{"formula": "α-cristobalite SiO2(101) surface with 4.9 single silanol groups per nm²", "case": "C atom (in a molecule with no bond to the surface; bonded to 3 H and C; one of 4 alike) of intact adsorbed SiH2(NEt2)2, at a coverage of 0.61/nm²", "xc": "r2SCAN ΔSCF on r2SCAN+rVV10 geometries", "remark": "not checked against measurements", "core-level C 1s binding-energy shift (relative to C bonded to 3 H and C in gaseous SiH2(NEt2)2) [eV]": 0.37, "initial-state part of the C 1s shift (relative to C bonded to 3 H and C in gaseous SiH2(NEt2)2) [eV]": 0.86, "final-state (screening) part of the C 1s shift (relative to C bonded to 3 H and C in gaseous SiH2(NEt2)2) [eV]": -0.49}